Simulation summary

## ZnAs2 (space group P21/c), Au substituting for Zn (site 1 of 2), 1 in 16
hybrid DFT (HSE06) results
energy of substitution: 1.28 eV

## 2H-niobium(IV) selenide
N12 results
density of states N(E) averaged over approximately E_F ± 0.4 eV: 0.731 states/eV per atom

## O1 Y4 (space group Pm3̄m, No. 221), N at the O position, 1 of 8 replaced
hybrid DFT (HSE06) results
density of states N(E) averaged over approximately E_F ± 0.4 eV: 1.058 states/eV per atom

## cadmium monoxide (space group Fm3̄m, No. 225)
DFT (PBEsol) results
Poisson's ratio ν_H in the Hill approximation: 0.349
v_L (polycrystal): 5.088 km s⁻¹
transverse elastic wave velocity in the polycrystal: 2.451 km s⁻¹
Debye temperature from elastic constants: 348.5 K
expt.: Debye temperature 255 K (NaCl structure, diffraction, divalent-ion scattering factors, X-ray Debye-Waller factors)

## Al1 Cu2 Ti1 (space group P6₃/mmc, No. 194), (101̄0) face, 3.5 Å thick film
DFT (r2SCAN) results
calculated E_g: 0.00 eV

## Ag1 Au1 In1 (space group I4mm, No. 107)
DFT (PBEsol) results
density of states N(E) averaged over approximately E_F ± 0.2 eV: 0.284 states/eV per atom
mean magnitude of the group velocity on the Fermi surface: 11.70 10⁵ m/s

## In2 Pt3 (space group P6₃/mmc, No. 194), Lu at the In position (site 1 of 3), 1 of 16 replaced
hybrid DFT (HSE06) results
energy of substitution: -1.69 eV

## CoSn8 (space group P-62m), (10-10) surface, 13.9 Å film
r2SCAN+rVV10 results
density of states N(E) averaged over approximately E_F ± 0.2 eV: 0.547 states/eV per atom

## Cd1 Cu2 O3 (space group P2/m, No. 10)
OFR2 results
cell volume per atom: 11.6 Å³/atom

## Se2 Te6 Ti1 Zr3 (space group P2/m, No. 10), 2D sheet, 2L
r2SCAN+D3(BJ) results
cleaving energy: 0.37 J m-2

## Au1 Fe1 Pt2, thin (112̄0)-oriented layer, thickness ≈ 8 Å
DFT (LDA) results
magnetic moment per atom: 0.92 μB per atom

## Au8 In1 (space group C2/m, No. 12), (100) face, 4.3 Å thick film
DFT (LDA) results
remark: doubtful
density of states N(E) averaged over approximately E_F ± 0.2 eV: 0.260 states/eV per atom